{"compound": "cubic AuNiSb", "space_group": "F-43m, no. 216", "method": "HSE06", "elastic modulus C44 [GPa]": 17.83, "Hill-averaged Poisson ratio": 0.427, "speed of sound (longitudinal, polycrystalline) [km s⁻¹]": 3.580, "polycrystalline shear wave velocity [km s⁻¹]": 1.274, "ΘD (elastic) [K]": 164.1}
{"compound": "trigonal ordered Rb0.5Li2.5Bi", "space_group": "P3m1, no. 156", "method": "optB88-vdW", "elastic modulus C44 [GPa]": 3.50, "Hill-averaged Poisson ratio": 0.278}
{"compound": "tetragonal CdHg2BeTe4", "space_group": "I-4, no. 82", "method": "MACE-MPA-0 (machine-learned potential)", "elastic modulus C44 [GPa]": 22.03, "Hill-averaged Poisson ratio": 0.324, "speed of sound (longitudinal, polycrystalline) [km s⁻¹]": 2.991, "polycrystalline shear wave velocity [km s⁻¹]": 1.528, "ΘD (elastic) [K]": 159.0}
{"compound": "rhombohedral AgNa2BiBr6", "space_group": "R3, no. 146", "method": "PET-MAD-S 1.6 (machine-learned potential)", "elastic modulus C44 [GPa]": 7.41, "Hill-averaged Poisson ratio": 0.367, "speed of sound (longitudinal, polycrystalline) [km s⁻¹]": 2.640, "polycrystalline shear wave velocity [km s⁻¹]": 1.211, "ΘD (elastic) [K]": 129.8}
{"compound": "cubic NbAlCo4", "space_group": "F-43m, no. 216", "method": "PBEsol", "elastic modulus C44 [GPa]": 117.3, "highest spin magnetic moment among all atomic sites [Bohr magnetons]": 0.126, "Hill-averaged Poisson ratio": 0.315, "speed of sound (longitudinal, polycrystalline) [km s⁻¹]": 6.682, "polycrystalline shear wave velocity [km s⁻¹]": 3.476, "ΘD (elastic) [K]": 509.0}
{"compound": "Na2Cu2SeTe", "space_group": "P-6m2", "method": "PBEsol", "elastic modulus C44 [GPa]": 12.34, "Hill-averaged Poisson ratio": 0.278, "speed of sound (longitudinal, polycrystalline) [km s⁻¹]": 3.689, "polycrystalline shear wave velocity [km s⁻¹]": 2.045, "ΘD (elastic) [K]": 243.3}
{"compound": "cubic TiNiCuAl", "space_group": "F-43m, no. 216", "method": "PBEsol", "elastic modulus C44 [GPa]": 108.6, "Hill-averaged Poisson ratio": 0.318, "speed of sound (longitudinal, polycrystalline) [km s⁻¹]": 6.306, "polycrystalline shear wave velocity [km s⁻¹]": 3.261, "ΘD (elastic) [K]": 465.0}
{"compound": "tetragonal BaCa2Y", "space_group": "P4/mmm, no. 123", "method": "MACE-MPA-0 (machine-learned potential)", "remark": "doubtful: it relaxed to a cell whose proportions differ from the given one's by over 8%", "elastic modulus C44 [GPa]": 16.08, "Hill-averaged Poisson ratio": 0.285, "speed of sound (longitudinal, polycrystalline) [km s⁻¹]": 3.225, "polycrystalline shear wave velocity [km s⁻¹]": 1.768, "ΘD (elastic) [K]": 167.3}
{"compound": "rhombohedral In3AlP3Sb", "space_group": "R3m, no. 160", "method": "MACE-MPA-0 (machine-learned potential)", "elastic modulus C44 [GPa]": 21.34, "Hill-averaged Poisson ratio": 0.327, "estimated Vickers hardness (empirical correlation) [GPa]": 3.609, "speed of sound (longitudinal, polycrystalline) [km s⁻¹]": 4.546, "polycrystalline shear wave velocity [km s⁻¹]": 2.307, "ΘD (elastic) [K]": 256.3}
{"compound": "tetragonal Zr2AgGa", "space_group": "P4/mmm, no. 123", "method": "PET-MAD-S 1.6 (machine-learned potential)", "elastic modulus C44 [GPa]": 66.26, "Hill-averaged Poisson ratio": 0.354, "speed of sound (longitudinal, polycrystalline) [km s⁻¹]": 4.288, "polycrystalline shear wave velocity [km s⁻¹]": 2.036, "ΘD (elastic) [K]": 254.9}
{"compound": "tetragonal YAgCu", "space_group": "I4mm, no. 107", "method": "PET-OMAD-S (machine-learned potential)", "elastic modulus C44 [GPa]": 34.25, "Hill-averaged Poisson ratio": 0.338, "speed of sound (longitudinal, polycrystalline) [km s⁻¹]": 4.091, "polycrystalline shear wave velocity [km s⁻¹]": 2.024, "ΘD (elastic) [K]": 254.4}
{"compound": "BaGaAlS4", "space_group": "P4/nbm", "method": "PET-OMat-S (machine-learned potential)", "elastic modulus C44 [GPa]": 14.58, "Hill-averaged Poisson ratio": 0.269, "speed of sound (longitudinal, polycrystalline) [km s⁻¹]": 4.049, "polycrystalline shear wave velocity [km s⁻¹]": 2.276, "ΘD (elastic) [K]": 252.1}
{"compound": "Ba4N2HI", "space_group": "R-3m", "method": "PET-MAD-S 1.6 (machine-learned potential)", "elastic modulus C44 [GPa]": 21.83, "Hill-averaged Poisson ratio": 0.258, "speed of sound (longitudinal, polycrystalline) [km s⁻¹]": 3.516, "polycrystalline shear wave velocity [km s⁻¹]": 2.007, "ΘD (elastic) [K]": 219.4}
{"compound": "trigonal Hg3Mg3S5Te", "space_group": "P3m1, no. 156", "method": "MACE-MPA-0 (machine-learned potential)", "elastic modulus C44 [GPa]": 12.36, "Hill-averaged Poisson ratio": 0.363, "speed of sound (longitudinal, polycrystalline) [km s⁻¹]": 3.616, "polycrystalline shear wave velocity [km s⁻¹]": 1.678, "ΘD (elastic) [K]": 188.6}
{"compound": "GaAlNP", "space_group": "P3m1", "method": "PBEsol", "elastic modulus C44 [GPa]": 48.33, "Hill-averaged Poisson ratio": 0.300, "estimated Vickers hardness (empirical correlation) [GPa]": 7.649, "speed of sound (longitudinal, polycrystalline) [km s⁻¹]": 6.818, "polycrystalline shear wave velocity [km s⁻¹]": 3.646, "ΘD (elastic) [K]": 486.9}
{"compound": "tetragonal Cs2HgTe2", "space_group": "I4/mmm, no. 139", "method": "MACE-MPA-0 (machine-learned potential)", "remark": "doubtful: it relaxed to a cell whose proportions differ from the given one's by over 8%", "elastic modulus C44 [GPa]": 2.85, "Hill-averaged Poisson ratio": 0.277, "speed of sound (longitudinal, polycrystalline) [km s⁻¹]": 1.876, "polycrystalline shear wave velocity [km s⁻¹]": 1.041, "ΘD (elastic) [K]": 87.69}
{"compound": "tetragonal NaRbSeO4", "space_group": "I-4, no. 82", "method": "SevenNet-0 (machine-learned potential)", "elastic modulus C44 [GPa]": 5.55, "Hill-averaged Poisson ratio": 0.369, "speed of sound (longitudinal, polycrystalline) [km s⁻¹]": 3.394, "polycrystalline shear wave velocity [km s⁻¹]": 1.546, "ΘD (elastic) [K]": 183.7}
{"compound": "tetragonal CaAg2S2", "space_group": "I41/amd, no. 141", "method": "PET-OMAD-S (machine-learned potential)", "elastic modulus C44 [GPa]": 13.30, "Hill-averaged Poisson ratio": 0.335, "speed of sound (longitudinal, polycrystalline) [km s⁻¹]": 3.780, "polycrystalline shear wave velocity [km s⁻¹]": 1.883, "ΘD (elastic) [K]": 229.4}
{"compound": "rhombohedral Pt3In2Te2", "space_group": "R-3m, no. 166", "method": "SevenNet-0 (machine-learned potential)", "elastic modulus C44 [GPa]": 14.60, "Hill-averaged Poisson ratio": 0.402, "speed of sound (longitudinal, polycrystalline) [km s⁻¹]": 2.696, "polycrystalline shear wave velocity [km s⁻¹]": 1.093, "ΘD (elastic) [K]": 130.1}
{"compound": "cubic MgZnSi", "space_group": "F-43m, no. 216", "method": "GAM", "elastic modulus C44 [GPa]": 42.67, "free-carrier plasma energy averaged over all directions [eV]": 4.031, "⟨ρλ⟩ (orientational average) [10⁻¹⁶ Ω m²]": 24.20, "Hill-averaged Poisson ratio": 0.303, "speed of sound (longitudinal, polycrystalline) [km s⁻¹]": 5.378, "polycrystalline shear wave velocity [km s⁻¹]": 2.859}
{"compound": "CaZrIr2", "space_group": "P4/mmm", "method": "SOGGA", "elastic modulus C44 [GPa]": 65.33, "Hill-averaged Poisson ratio": 0.307, "speed of sound (longitudinal, polycrystalline) [km s⁻¹]": 4.253, "polycrystalline shear wave velocity [km s⁻¹]": 2.242, "ΘD (elastic) [K]": 283.5}
{"compound": "trigonal Ca2MnO3", "space_group": "P-3m1, no. 164", "method": "PBEsol", "elastic modulus C44 [GPa]": 55.00, "highest spin magnetic moment among all atomic sites [Bohr magnetons]": 4.323, "Hill-averaged Poisson ratio": 0.313, "speed of sound (longitudinal, polycrystalline) [km s⁻¹]": 7.079, "polycrystalline shear wave velocity [km s⁻¹]": 3.691, "ΘD (elastic) [K]": 530.2}
{"compound": "tetragonal Ta4CuGa", "space_group": "I422, no. 97", "method": "PET-OMat-S (machine-learned potential)", "elastic modulus C44 [GPa]": 95.63, "Hill-averaged Poisson ratio": 0.290, "speed of sound (longitudinal, polycrystalline) [km s⁻¹]": 4.669, "polycrystalline shear wave velocity [km s⁻¹]": 2.540, "ΘD (elastic) [K]": 330.7}
{"compound": "tetragonal MoCu2", "space_group": "I4/mmm, no. 139", "method": "PET-OMat-S (machine-learned potential)", "elastic modulus C44 [GPa]": 103.5, "Hill-averaged Poisson ratio": 0.354, "speed of sound (longitudinal, polycrystalline) [km s⁻¹]": 5.089, "polycrystalline shear wave velocity [km s⁻¹]": 2.417, "ΘD (elastic) [K]": 343.1}